DFT results

PBE run on Ta2AsP (Imm2) finished: density of states within about 0.4 eV of the Fermi level = 0.191 states/eV per atom
revPBE run on A15 trichromium silicide finished: density of states within about 0.4 eV of the Fermi level = 0.719 states/eV per atom
PBE run on CaMg2 (P63/mmc) (remark: doubtful) finished: density of states within about 0.4 eV of the Fermi level = 0.715 states/eV per atom
GFN1-xTB (tight binding) run on W3NbS3Se5 (Pm, No. 6) finished: density of states within about 0.4 eV of the Fermi level = 0.297 states/eV per atom